transition-state theory on optB88-vdW//r2SCAN+rVV10 run on a-SiO2 with an OH site density of 4.1 sites/nm², reaction O-H* + HfCp2Me2 → O-Hf(C5H5)2Me* + CH4 (HfCp2Me2 = bis(cyclopentadienyl)dimethylhafnium), at a gas pressure of 10 Pa, in a 1.45 nm² simulation cell (remark: not checked against measurements; one patch of a glass that a learned potential made; the slab has a lower form) finished: activation energy from the local Arrhenius slope for gaseous product desorption at 250 °C = 0.11 eV, log10 of the desorption rate constant of the gaseous product in s⁻¹ at 250 °C = 11.6